Sc3GaO6 (space group R-3) was studied in HSE06, where its HSE06 maximum zone-center phonon frequency without the non-analytical term correction equals 699 cm^-1, its HSE06 integrated intensity of the strongest infrared band equals 2092 km/mol per formula unit, its total IR intensity per unit volume (HSE06) equals 82.65 km/mol per Å³, its strongest IR line intensity normalized to the sum of all IR intensities, calculated with HSE06 equals 22 % and its strongest IR-active phonon frequency from the HSE06 hybrid functional equals 386 cm^-1. Cr2Sb2O11 (space group R-3m) was studied in HSE06+D3, where its HSE06 maximum zone-center phonon frequency without the non-analytical term correction equals 1136 cm^-1. Ba2AgScO4 (space group P4/mmm) was studied in HSE06, where its HSE06 maximum zone-center phonon frequency without the non-analytical term correction equals 603 cm^-1, its absolute Raman efficiency of the dominant line above 50 cm⁻¹ at the HSE06 level equals 143.9 10⁻⁹ per cm and steradian, its HSE06-calculated total Raman efficiency S_tot for shifts above 50 cm⁻¹ without LO lines equals 245.2 10⁻⁹ per cm and steradian, its area of the most intense Raman band as a percentage of the total spectral area (HSE06) equals 59 % and its ω of the strongest Raman mode in HSE06 equals 603 cm^-1. Within HSE06, CoNbO4 (space group C2/m) is found to have a HSE06 maximum zone-center phonon frequency without the non-analytical term correction of 958 cm^-1, an absolute Raman efficiency of the dominant line above 50 cm⁻¹ at the HSE06 level of 429.1 10⁻⁹ per cm and steradian, a HSE06-calculated total Raman efficiency S_tot for shifts above 50 cm⁻¹ without LO lines of 1960.4 10⁻⁹ per cm and steradian, an area of the most intense Raman band as a percentage of the total spectral area (HSE06) of 22 % and an ω of the strongest Raman mode in HSE06 of 958 cm^-1.